First-principles data

| Compound | Theory | Remark | Result |
|---|---|---|---|
| CH3NH* → CH3* + NH* on Mo(110) | harmonic transition-state theory on r2SCAN+rVV10//rev-vdW-DF2 | the same calculation in rev-vdW-DF2 missed its lab check on barriers | log10 of the forward rate constant in s⁻¹ (200 °C) 0.6; log10 of the forward rate constant in s⁻¹ (300 °C) 2.8; log10 of the forward rate constant in s⁻¹ (400 °C) 4.4; log10 of the backward rate constant in s⁻¹ (300 °C, per site at unit coverages) -11.3 |
| reaction Ru(Cp)* + O* → Ru* + cyclo[CH(O)CHCHCHCH]* on Ru(10-11) | harmonic transition-state theory on rev-vdW-DF2 | this method missed its lab check on barriers; the path may rise further; a lower path, on which other bonds change too, may exist; only an estimate, as no saddle converged | log10 of the forward rate constant in s⁻¹ (200 °C, per site at unit coverages) -14.2; log10 of the forward rate constant in s⁻¹ (300 °C, per site at unit coverages) -9.7; log10 of the forward rate constant in s⁻¹ (400 °C, per site at unit coverages) -6.6; log10 of the backward rate constant in s⁻¹ (300 °C, per site at unit coverages) 0.8 |